Relaxed structures from a DFT study of the gas-phase insertion GaF3 + SiHCl → Ga(SiHClF)F2

They can include metastable forms and fragments. Learned potentials proposed many of the starting structures.

A free molecule (1 Cl, 3 F, 1 Ga, 1 H and 1 Si atoms, singlet), relaxed in ωB97X-D3(BJ):
7
pbc="F F F"
Ga -1.011 -0.675 0.537
F -1.071 -1.238 2.194
F -2.379 -1.244 -0.39
F 0.151 1.779 -1.272
Si 0.767 0.652 -0.326
H 1.601 1.31 0.698
Cl 1.942 -0.583 -1.44

The reactants' complex (1 Cl, 3 F, 1 Ga, 1 H and 1 Si atoms, singlet), relaxed in ωB97X-D3(BJ):
7
pbc="F F F"
Ga -0.214 0.457 -0.929
F -1.133 -0.014 -2.323
F 1.069 1.623 -1.019
F 0.547 -1.16 -0.176
Si 0.061 -1.262 1.564
H 1.087 -0.211 1.94
Cl -1.417 0.566 0.942
